compound; space group; system; theory; remark; result
CsNb8O14; C2/m; -; r²SCAN; -; E_f -2.62 eV/atom
LaYSiPoO4; Pbcm; -; r²SCAN; -; cell volume per atom 16.0 Å3/atom
Th13N14; P-1, triclinic; -; r²SCAN; -; "surface energy γ of the lowest-energy face in its most stable termination 0.92 J m-2; work function Φ for the most stable facet and termination 1.92 eV"
Cu2Al2Te3Se; C2, monoclinic; -; HSE06 with spin-orbit coupling; -; calculated band gap 1.88 eV
TiCoGe; Pnma, orthorhombic; -; r²SCAN; -; "largest local moment 0.91 μB; magnetisation μ0M 0.24 T; abs((N_↑ − N_↓)/(N_↑ + N_↓)) at EF 7 %; energy of the lowest non-ferromagnetic order relative to the ferromagnetic state 6 meV per magnetic atom"
Cu2Th3S7; P1; -; HSE06; -; calculated band gap 2.56 eV
LuSc3Sb4; Pm-3m, cubic; (100)-oriented surface; r²SCAN; -; specific surface energy 0.59 J m-2
LuYCl6; Fdd2, orthorhombic; -; r²SCAN; -; magnetic moment per atom 0.00 μB per atom
La(OH)2F; P2_1/m, monoclinic; -; r²SCAN; -; cell volume per atom 11.5 Å3/atom
(NO2)8(PClF5)(PF6)7; Amm2; -; HSE06+D3; -; "density 2.50 g/cm³; energy above the convex hull of competing phases 19 meV atom⁻¹"
AlW3N6; P63/mcm; (11-22) surface; r²SCAN; -; workfunction 5.86 eV
Hf2TaC3; C2/m, monoclinic; copper dissolved at low concentration; r²SCAN; -; "solution energy of Cu 2.67 eV; solution energy of Cu at the solubility limit 2.67 eV; Cu impurity relaxation volume Ω_rel 8.8 Å³; enthalpy of solution at saturation relative to that from the pure element 0.00 eV"
LaBN2; R-3c, rhombohedral; (02-21)-oriented surface; r²SCAN; -; specific surface energy 1.39 J m-2
LaBi26MnSe18S3; R3; -; r2SCAN+rVV10; -; E_f -0.41 eV/atom
Ag3AlO4; P-43n, cubic; (310)-oriented surface; r²SCAN; perhaps lowered by a distortion; specific surface energy 0.78 J m-2
Pt2ZnAl2Si; P-4m2, tetragonal; -; r²SCAN; -; cell volume per atom 16.7 Å3/atom